First-principles data

At the RPBE level, a single Hf adatom at a close-packed step of Rh(100) shows an energy change for attachment to the step from the lower terrace, relative to the terrace site of -0.451 eV.

At the DFT (PBEsol) level, a single Fe adatom at a B step (with a triangular microfacet) of Hf(0001) (remark: the adatom is metastable, as it's lower once it enters or rearranges the surface; functionals disagree on its spin) shows an energy change for attachment to the step from the lower terrace, relative to the terrace site of -0.939 eV.

According to r²SCAN+rVV10, a single Ni adatom at a B step (with a triangular microfacet) of Ir(111) has an energy change for attachment to the step from the lower terrace, relative to the terrace site of -0.730 eV.